We ran GGA-PBEsol on a two-dimensional crystal of PbSeO<sub>3</sub> and found that its hole effective mass (harmonic mean over directions) is 2.248 m_e.